Calculated properties

compound	case	functional	Al-Br distance (bond that the reaction forms) [Å]	Al-Br Mayer bond order (bond that the reaction forms)
the reactant complex of the gas-phase ligand exchange ScH2Br + AlH3 → ScH3 + AlH2Br	singlet	ωB97X-D3(BJ)	4.62	0.00